Computed values

Compound  Space group  System  Method  Remark  Result
ZrCuSiAs(102)  P4/nmm  top layer CuSi, then Zr  DFT (r2SCAN)  -  surface energy 1.35 J/m²
BaSbF6(001)  C2/m  top layer Ba, then F and, on the other side, top layer F, then 2 F  DFT (r2SCAN)  -  mean surface energy 0.060 J/m²; mean tensile surface stress averaged over directions 0.2 N/m
Y4GeO8(100)  Pnma  top layer 2 O, then Y and Ge  DFT (r2SCAN)  -  calculated gap at face 4.00 eV
spinel Y2MgS4  -  Zr(Y) defect  r2SCAN with HSE06 band edges  further charges may be stable  transition level above valence band (+1/0) 2.21 eV; transition level below conduction band (+1/0) 0.57 eV
Mn3IrGe  P213  dilute Y solute  DFT (r2SCAN)  it replaces Mn  heat of solution at saturation 1.91 eV; change of volume 11.3 Å³ per solute atom; solute moment -0.1 μB
antifluorite K2PtCl6  Fm-3m  S on Cl's site, in equilibrium with the phases into which the crystal would decompose  r2SCAN+rVV10 with HSE06 band edges  -  formation energy with Fermi level in mid gap 2.24 eV
CsGaSe3  P21/c  N(Se) defect, reduced coordinates (0.05, 0.68, 0.86), position 4e  r2SCAN+rVV10 with HSE06 band edges  -  unpaired electrons (charge 0) 1; unpaired electrons (charge -1) 0.00
Ba2Pt2Ag(011)  Immm  top layer a half-occupied layer of Ag, then Pt  DFT (r2SCAN)  -  surface energy 0.55 J/m²
Ba2PtHfO6(100)  Fm-3m  top layer Ba2O2, then PtHfO4, from the bulk band edges  DFT (r2SCAN)  -  ionization energy 2.89 eV
monoclinic HfO2  -  Ca(Hf)–Si(Hf) complex  hybrid DFT (HSE06)  the host may rearrange around Ca_Hf–Si_Hf(0)  metastable transition level above valence band (0/-1) 1.79 eV; metastable transition level below conduction band (0/-1) 3.90 eV
La3AgSnS7(10-10)  P63  top layer S, then S and La  DFT (r2SCAN)  -  outer atoms move out from slab middle (S) -0.05 Å
InGaZnO4  P2/m  W(In)–V(Ga) complex, ordered alloy  PBE0  W_In–v_Ga can rearrange into a lower defect; W_In(+3) may not be converged; v_Ga(-2) can rearrange into a lower defect; v_Ga can rearrange into a lower defect  binding energy (positive if they attract) (W_In(+3) + v_Ga(-2) → W_In–v_Ga(+1)) 2.42 eV
AlN  Fm-3m  Ni(Al) defect  r2SCAN with HSE06 band edges  -  transition level above valence band (-2/-3) 5.57 eV; transition level below conduction band (-2/-3) 0.49 eV
La9Al3O2(10-11)  P-3m1  top layer La3Al3, then La6O2 and, on the other side, top layer La6O2, then La3Al3  DFT (r2SCAN)  -  mean surface energy 0.81 J/m²; mean tensile surface stress averaged over directions 1.1 N/m
TeSe2  R-3m  Fe on Te's site, in the growth that favours it most  r2SCAN+rVV10 with HSE06 band edges  further charges may be stable  formation energy with Fermi level at valence band top (charge +1) 0.49 eV; formation energy with Fermi level at valence band top (charge 0) 0.63 eV; formation energy with Fermi level at valence band top (charge -1) 0.74 eV; formation energy with Fermi level at valence band top (charge -2) 1.75 eV
V6MoMn  P4/mmm  (101) surface, ending in 2 V over 2 V and MoMn  DFT (r2SCAN)  -  work function 3.66 eV
CaF2  Fm-3m  Y on Ca's site next to interstitial H  hybrid DFT (HSE06)  Y_Ca–H_i(+2) is lower with its parts further apart  metastable transition level above valence band (+2/+1) 5.77 eV; metastable transition level below conduction band (+2/+1) 3.68 eV
rock-salt PbSe  Fm-3m  (210) surface, ending in PbSe over PbSe, from the bulk band edges  hybrid DFT (HSE06)  -  ionization energy 4.58 eV
Zn2TiON2  Cmc21  Zn migration by the vacancy mechanism, charge: 2, path: the easiest  r2SCAN on a learned potential's paths  -  migration barrier 0.55 eV
MgZn3S4  I-42m  N(S) defect, Δμ at the growth limit of lowest defect ΔH_f  r2SCAN with HSE06 band edges  further charges may be stable  formation energy with Fermi level at valence band top (charge +2) 2.81 eV; formation energy with Fermi level at valence band top (charge +1) 2.99 eV; formation energy with Fermi level at valence band top (charge 0) 2.68 eV; formation energy with Fermi level at valence band top (charge -1) 3.45 eV
In0.938Mn0.062N  P63mc  statistically disordered mixed crystal  DFT (r2SCAN)  -  mixing energy 27.2 meV/atom; interaction parameter 0.927 eV per shared site; net spin moment 0.00 μB/atom; density 6.77 g/cm³; volume above Vegard's law 0.4 %
Y3InO6  R-3  V(O) defect, on the 18f position with (x, y, z) = (0.03, 0.21, 0.4)  r2SCAN with HSE06 band edges  further charges may be stable  emission width at 300 K (hole capture at charge +1) 0.64 eV
RuBr2F  Immm  -  r2SCAN+rVV10  -  magnetisation 0.13 T; spin polarisation at Fermi level -100 %
LaPt2Sn2(100)  P21/m  top layer Sn, then PtSn  DFT (r2SCAN)  -  surface energy 0.95 J/m²
Sr3Ga2P4  C2/c  P(i) defect, Δμ at the growth limit of lowest defect ΔH_f  r2SCAN with HSE06 band edges  -  formation energy with Fermi level at valence band top (charge +1) 0.79 eV; formation energy with Fermi level at valence band top (charge 0) 1.28 eV; formation energy with Fermi level at valence band top (charge -1) 2.03 eV
Cu2Ga2Te3S(11-1)  C2  top layer CuGaTeS, then GaTe, from the bulk band edges  r2SCAN+rVV10  -  ionization energy 4.93 eV
zeta′-Au5Sn(10-11)  -  top layer Au, then Au and Au  DFT (r2SCAN)  -  work function 5.11 eV
Mg4B6O13  I-43m  (110) surface, ending in half a plane of B over 2 O, from the bulk band edges  DFT (r2SCAN)  -  electron affinity 2.20 eV
BaRh2Si9  C2/c  V(Ba) defect, Δμ at the growth limit of lowest defect ΔH_f  r2SCAN with HSE06 band edges  -  formation energy with Fermi level in mid gap 2.17 eV
YSc6Zr(10-10)  P-6m2  top layer 2 Sc, then YSc and, on the other side, top layer 2 Sc, then ScZr  DFT (r2SCAN)  -  mean surface energy 1.29 J/m²; mean tensile surface stress averaged over directions 0.3 N/m
GaAl4P5  Imm2  hole trapped by its own lattice distortion  DFT (r2SCAN)  no self-trapped carrier was found  trapping energy 0.00 eV
SrSn4Te5(105)  Immm  top layer SrSn4Te5, then SrSn4Te5  r2SCAN+rVV10  -  outer atoms move out from slab middle (Te) 0.00 Å; outer atoms move out from slab middle (Sn) -0.16 Å; outer atoms move out from slab middle (Sr) 0.01 Å